{"compound": "gaseous tBu-dad⁺", "system": "doublet, cation of: 1,4-di-tert-butyl-1,4-diazabutadiene", "method": "ωB97X-D3(BJ)", "remark": "the ion is at best metastable", "lowest Hirshfeld spin population on one N atom": -0.02, "highest Hirshfeld spin population on one N atom": 0.68, "lowest Hirshfeld spin population on one CH group": 0.08, "highest Hirshfeld spin population on one CH group": 0.09}